DFT results

crystal	system	functional	remark	result
a-Al₂O₃ with an OH site density of 7.2 sites/nm²	reaction O-H* + MoO2Br2 → O-MoO2Br* + HBr, surface cell area 1.11 nm²	r2SCAN+rVV10	this method missed its lab check on barriers; includes a surface proton's move; one patch of a glass that a learned potential made; other bonds change too; the slab has a lower form	reaction barrier from the adsorbed state 0.71 eV
AlN(10-10), outermost Al atoms each bonded to one NH₂, outermost N atoms each bonded to one H	reaction N-H* + ZnEt2 → N-ZnEt* + C2H6 (first ligand exchange), 0.93 nm² supercell	HSE06-D3(BJ)//r2SCAN+rVV10	r2SCAN+rVV10 missed its lab check on barriers	energy barrier measured from the adsorbed state 0.60 eV; energy of the transition state above the separated reactants -0.22 eV; reverse activation barrier measured from the adsorbed final state 1.67 eV; overall reaction barrier, maximum energy rise from any state to a subsequent state, including product desorption 0.60 eV
α-cristobalite SiO2(101) with 4.9 single silanols per nm²	reaction O-SiMe3* + H → O-SiMe2(CH2)* + H2 (hydrogen abstraction by a radical; following O-H* + SiMe3(NMe2) → O-SiMe3* + HNMe2; the grafted Si is bonded to one O of the surface), 1.63 nm² cell	ωB97M-V//r2SCAN+rVV10 with a CCSD(T) cluster correction	not checked against measurements	energy barrier measured from the adsorbed state 0.49 eV; energy of the transition state above the separated reactants 0.50 eV; reverse activation barrier measured from the adsorbed final state 0.63 eV; overall reaction barrier, maximum energy rise from any state to a subsequent state, including product desorption 0.50 eV
4H-SiC(000-1) with single-bilayer steps and hydrogen passivation everywhere but the reaction site	reaction C2H2(g) → C2H2* (addition to dangling bonds; one C atom bonds to each site) at an atom of a step's edge and a top atom bonded to it (bare Si and bare C), 2.62 nm² supercell	r2SCAN+rVV10	this method missed its lab check on barriers	energy barrier measured from the adsorbed state 0.16 eV; energy of the transition state above the separated reactants -0.22 eV; energy barrier of the reverse step 2.60 eV; energetic span of the reaction path (largest rise from any state to a later one) 0.16 eV